crystal & symmetry & system & method & remark & result \\
\hline
homogeneous gas reaction in which Hf(C$_2$H$_5$)$_2$F$_2$ and Zn(C$_2$H$_5$)$_2$ swap ligands to yield Hf(C$_2$H$_5$)$_3$F and Zn(C$_2$H$_5$)F & - & - & PW6B95-D3(BJ)//ωB97X-D3(BJ) & not checked against measurements & ΔH$_{rxn}$ at 298 K 118.1 kJ mol⁻¹ \\
Os$_2$Al$_3$ & I4/mmm, #139 & self-supporting film (orientation (101), thickness 1.27 nm), 21 atomic planes thick, aluminum outermost on each side, initially 0.59 Å from the aluminum plane beneath & PBEsol on rescaled r²SCAN geometries & functionals differ widely on its moments & highest atom-resolved magnetic moment 0.15 μB; algebraically smallest magnetic moment on any atom (largest moment defined as positive) 0.00 μB; signed sum of atomic magnetic moments in the 21-atom cell 0.38 μB \\
free-standing ($\bar{1}$01) slab of monoclinic (P21/c) HfO$_2$ with 8 cation layers & - & 35 Å² surface cell, 3 H$_2$O added to each of the top and bottom faces & r²SCAN+rVV10 & not checked against measurements & interlayer relaxation between cation layers 1 and 2 relative to the bulk (numbered from the surface, averaged over both faces) 3.4 %; interlayer relaxation between cation layers 2 and 3 relative to the bulk (numbered from the surface, averaged over both faces) 1.0 %; interlayer relaxation between cation layers 3 and 4 relative to the bulk (numbered from the surface, averaged over both faces) 0.2 %; interlayer relaxation between cation layers 4 and 5 relative to the bulk (numbered from the surface, averaged over both faces) 0.8 % \\
a-InGaO (In:Ga = 1:2) & - & Ga atom (bonded to 4 O; 3.72 Å from the defect) at interstitial H (charge +1; as a hydroxyl; nearest metals Ga at 2.5 Å, Ga at 2.7 Å, Ga at 2.7 Å, In at 2.7 Å and Ga at 3.3 Å) & HSE06 on r²SCAN geometries & such values missed their lab check; a learned potential made the glass & ⁷¹Ga NMR quadrupolar coupling parameter C_Q -19.7 MHz \\
monoclinic ZrO$_2$ & - & barium-on-zirconium substitution (BaZr), spin-polarized, total moment 2 μB at charge state +2 and 1 μB at charge state +1 & HSE06 & the same atoms are lower as another defect & ΔQ (+2/+1) 2.80 amu^½ Å; ΔR$_{max}$ between charge states +2 and +1 0.21 angstrom \\
adsorbate-free α-Al$_2$O$_3$(0001) & - & ligand transfer O* + COCl2 → O-COCl* + Cl*, which hands Cl to a top Al atom (originally bonded to 3 O), 1.37 nm² surface cell & rev-vdW-DF2//r²SCAN+rVV10 & not checked against measurements; includes a rearrangement of the surface & reaction energy relative to the separated reactants -2.31 eV \\
As vacancy near the interface of pseudomorphic In$_{0.5}$Ga$_{0.5}$As on InP(001) & - & at a depth of 0.8 Å in the In$_{0.5}$Ga$_{0.5}$As from interface 1, with 1 Ga + 3 In as nearest neighbors & HSE06 & one site in one model; one charge is only metastable; this method missed its lab check & +1/0 trap level above the In$_{0.5}$Ga$_{0.5}$As valence band edge 0.69 eV; trap level (+1/0) below E$_C$ of In$_{0.5}$Ga$_{0.5}$As -0.17 eV; +1/0 trap level above the InP valence band edge 1.15 eV; trap level (+1/0) below E$_C$ of InP 0.17 eV; +1/-1 trap level above the In$_{0.5}$Ga$_{0.5}$As valence band edge 0.63 eV; trap level (+1/-1) below E$_C$ of In$_{0.5}$Ga$_{0.5}$As -0.11 eV \\
Ti_Sc substitutional defect at the coincidence interface between Al$_3$Sc(111) and O-terminated SiO$_2$(0001) (α-quartz) & - & Γ = 1/0.87 atoms/nm², 3:4 interface supercell, twisted by 30°, SiO$_2$ lattice strained 1.7% and 1.7% & RPBE & the same calculation in r2SCAN missed its lab check; an idealized interface, with no sites tried inside the SiO2; the partner has distorted; a lower structure may exist; the conductor would break within itself first; the fracture surfaces are metastable; the bare oxygen-rich face may have a lower form & ΔW$_{sep}$ per solute atom (Rice-Wang), solute on the Al$_3$Sc fracture surface, negative for embrittlement 0.16 eV \\
amorphous InGaZnO_x (In/Ga/Zn molar ratio 1/4/1) & - & O atom (bonded to 3 Ga and 1 Zn; 2.61 Å from the defect) at an O vacancy holding two H (charge +2; as one H on metal and a hydroxyl; the missing O was bonded to 1 In, 1 Ga and 2 Zn; nearest metals Zn at 1.9 Å, Zn at 2.0 Å, Ga at 2.2 Å, In at 2.4 Å and Ga at 3.5 Å) & r²SCAN & not checked against measurements; a learned potential made the glass; the structure isn't a minimum in HSE06; without the cell's charged background, about 0.2 eV higher per unit of positive charge; with the core hole its sign may differ & O 1s BE shift (initial state only) vs. mean O BE of the defect-free film 0.29 eV; initial-state O 1s core-level binding energy shift relative to the same atom in the defect-free structure -0.04 eV \\
amorphous In-Ga-Zn oxide (In:Ga:Zn = 3:2:1) & - & O atom (bonded to 2 Ga and 1 Zn; 3.91 Å from the defect) at interstitial H (charge -1; as H on metal; nearest metals Zn at 1.6 Å, In at 1.9 Å, In at 2.8 Å, Ga at 3.1 Å and In at 3.4 Å) & LAK on r²SCAN geometries & such values missed their lab check; a learned potential made the glass; usually not the lowest form at this charge; includes a lasting rearrangement of the glass; the sign means little, as η is near 1 & ¹⁷O quadrupole coupling constant (C_Q) 4.34 MHz \\
single Mo adatom on the Si-terminated C11b MoSi$_2$(112) surface & - & lowest-energy surface reconstruction found within the (1×1) cell & r²SCAN & not checked against measurements; may depend on the cell's size; uses lower magnetic states in which it wasn't relaxed; this form of the face wouldn't be stable in equilibrium; may not be converged with the cell's size & ΔE$_f$^eff vs. stoichiometric bulk at 300 °C 2.22 eV \\
alpha-quartz SiO$_2$ & P3$_2$21, #154 & phosphorus–sulfur defect pair (PSi–SO), ground-state structure at each charge state q & DD-r²SCAN & the pair may not be bound; not checked against measurements & relaxation volume for q = +2, E$_F$ at the VBM -0.5 Å3; relaxation volume for q = +2, E$_F$ at the CBM 40.8 Å3 \\
a single P adatom on Zn(0001) & - & - & transition-state theory on PBEsol & the same calculation in r2SCAN+rVV10 missed its lab check on barriers; the prefactor is assumed, and may be tenfold off & per-path rate constant for hopping in the lowest-barrier direction at 25 °C 3.6e+08 s⁻¹; per-path rate constant for hopping in the lowest-barrier direction at 100 °C 3.2e+09 s⁻¹; per-path rate constant for hopping in the lowest-barrier direction at 250 °C 4.2e+10 s⁻¹; per-path rate constant for hopping in the lowest-barrier direction at 400 °C 1.9e+11 s⁻¹ \\
wurtzite GaN & P6$_3$mc, #186 & silicon-on-gallium substitution (SiGa), defect charge of +1 & HSE06 (partly with r²SCAN force constants) + T-matrix & not checked against measurements; the defect's scattering is probably a little low; a charged defect's resonance can depend on the cell's size & lowest resonant phonon-scattering frequency, sharp or broad, from the scattering phase shifts 7.5 THz \\
a-GaZnO (Ga:Zn = 1:2) & - & O atom (bonded to 1 Ga and 2 Zn; 2.87 Å from the defect) at an O vacancy holding two H (charge 0; as two H on metals; the missing O was bonded to 1 Ga and 3 Zn; nearest metals Ga at 1.7 Å, Zn at 2.2 Å, Zn at 2.4 Å, Zn at 2.5 Å and Zn at 3.3 Å) & LAK on r²SCAN geometries & such values missed their lab check; a learned potential made the glass; includes a lasting rearrangement of the glass & ¹⁷O quadrupole coupling constant (C_Q) 4.47 MHz \\
amorphous In-Ga oxide (In:Ga = 1:5) & - & O atom (bonded to 3 Ga; 3.66 Å from the defect) at interstitial H (charge -1; as a hydroxyl; nearest metals Ga at 2.4 Å, In at 2.6 Å, Ga at 2.7 Å, Ga at 2.9 Å and Ga at 2.9 Å) & LAK on r²SCAN geometries & such values missed their lab check; a learned potential made the glass; metals trap two of the electrons, and in HSE06 such forms are almost never as stable as charge +1 & ¹⁷O quadrupole coupling constant (C_Q) 4.22 MHz \\
ruthenium interstitial in amorphous CaMgSi$_2$O$_6$ & - & net charge +4, Fermi energy at midgap, cell average over ground-state sites & HSE06 on r²SCAN geometries & not checked against measurements; a learned potential made the glass & E$_{sol}$ vs. isolated Ru atom -0.44 eV \\
the aqueous cleavage of the Ge-O bond of GeH2(SiH3)-OH (a cluster model of SiGe) by HF & - & 3 further explicit waters, etchant at 1 mol/L, associative path & PBE0-D3(BJ)/SMD//B3LYP-D4 & this method missed its lab check & log₁₀(k$_{TST}$/s⁻¹) per bond (25 °C, [etchant] = 1 M) 2.5 \\
Si(100)-(2×1), with one Cl on each dimer atom & - & etch step (*Si)2(*SiCl)SiCl + H2O(g) → (*Si)2SiCl(OH) + *SiHCl (H2O breaking the Si-Si dimer bond), 1.18 nm² cell & HSE06-D3(BJ)//r²SCAN+rVV10 with a ωB97M-V cluster correction & r2SCAN+rVV10 missed its lab check on barriers & barrier height ΔE‡ above the adsorbed pre-reaction complex 1.60 eV; overall barrier height (largest energy of any state relative to any preceding state) 1.60 eV \\
reactant complex of the gas-phase protolysis Rh(EtCp)(CO)2 + HCOOH → Rh(HCOO)(CO)2 + EtCpH & - & singlet; EtCpH: 1-ethylcyclopentadiene & PW6B95-D3(BJ)//ωB97X-D3(BJ) & not checked against measurements & ΔH(298 K) relative to separated reactants -27.5 kJ mol⁻¹ \\
rutile SnO$_2$ & - & fluorine–zinc defect pair (FO–ZnSn), 0 charge state, S = 1/2, symmetry close to Cs & r²SCAN on HSE06 geometries & - & net unpaired spin on all fluorine atoms combined 0.00 electrons; net unpaired spin on all oxygen atoms combined 1.02 electrons; net unpaired spin on all tin atoms combined -0.02 electrons; net unpaired spin on all zinc atoms combined 0.00 electrons \\
wurtzite AlN & - & sulfur–sulfur defect pair (SN–SN), ground-state structure at each charge state q & HSE06 & its two charges lie on unlike sites or axes; not checked against measurements & Fermi level above E$_V$ at which the stable charge state changes between 0 and -1, for a hydrostatic volume change of -1.5% 5.554 eV; Fermi level above E$_V$ at which the stable charge state changes between 0 and -1, for a hydrostatic volume change of +1.5% 5.415 eV; thermodynamic transition level ε(0/-1) relative to the valence band maximum under -2% biaxial strain in the (001) plane 5.811 eV; thermodynamic transition level ε(0/-1) relative to the valence band maximum under +2% biaxial strain in the (001) plane 5.149 eV; CTL (0/-1) from the valence band edge at -1% strain, [100] uniaxial loading, most favourable orientation 5.543 eV; CTL (0/-1) from the valence band edge at +1% strain, [100] uniaxial loading, most favourable orientation 5.445 eV \\
polar orthorhombic HfO$_2$ (space group 29) with cation-site Al at 12.5% and compensating O vacancies on 3.12% of the O sublattice & - & (001) film, ε$_{xx}$ = ε$_{yy}$ = 0%, single SQS cell (Hf$_{28}$Al$_4$O$_{62}$), lowest unconstrained switching pathway found, 32 f.u. switched & HSE06 on r²SCAN+rVV10 geometries & not checked against measurements; a more distorted form of the stress-free polar phase is lower & ΔE$_{sw}$ (switching barrier) 1.4 meV per formula unit \\
amorphous phase of CaMgSi$_2$O$_6$ & - & reaction Si-O + HF → Si-F + H-O of one molecule with one Si-O bond, scission of a representative 1.65 Å bond, with 4 O around the attacked silicon and 2 Si subtending 121° at the leaving oxygen & r²SCAN on r²SCAN+rVV10 geometries & the same calculation in r2SCAN+rVV10 missed its lab check on reaction energies; a learned potential made the glass; other bonds change too; the search is unsure in glasses with a metal & energy of reaction from the separated gas molecule and glass, negative when energetically favored 0.36 eV \\